Simulation summary

We ran hybrid DFT (HSE06) on a Ge substitutional on Zr (GeZr) in monoclinic zirconium oxide [#14] (charge -1, spin 1/2, about C1 symmetry, nucleus: O with 1 Ge at 1.84 Å and 2 Zr at 2.07 to 2.17 Å, 1.84 Å from the atom with the most spin) (remark: this charge is never the stable one) and found that its smallest-magnitude principal value of the ¹⁷O hyperfine tensor is -35.2 MHz, its intermediate-magnitude principal value of the ¹⁷O hyperfine tensor is -35.3 MHz, its largest-magnitude principal value of the ¹⁷O hyperfine tensor is -74.8 MHz and its core contribution to the ¹⁷O Fermi contact term is 10.2 MHz.
When a Fe substitutional on Si (FeSi) in α-quartz silicon(IV) oxide [#154] (charge 0, spin 2, about C2 symmetry, nucleus: O with 1 Si at 1.62 Å and 1 Fe at 1.76 Å, 1.76 Å from the atom with the most spin, mean of 2 alike) is calculated with hybrid DFT (HSE06), the smallest-magnitude principal value of the ¹⁷O hyperfine tensor is -9.03 MHz, the intermediate-magnitude principal value of the ¹⁷O hyperfine tensor is -15.9 MHz, the largest-magnitude principal value of the ¹⁷O hyperfine tensor is -24.0 MHz and the core contribution to the ¹⁷O Fermi contact term is 4.14 MHz.